According to PBE0-D3(BJ) on r²SCAN+rVV10 geometries, one HF molecule in amorphous As2Se3 (at one cell's bottleneck, centred 2.24 Å from the nearest atom of the undisturbed glass, closest contact H to Se 2.04 Å) (remark: not checked against measurements; a learned potential made the glass; a lower path may be missing) has an energy barrier for permeation from the gas phase to the highest saddle point on the most favourable path through the glass of 0.34 eV and an E_a for diffusion (highest transition state on the easiest route through the glass vs. the most stable site) of 0.81 eV.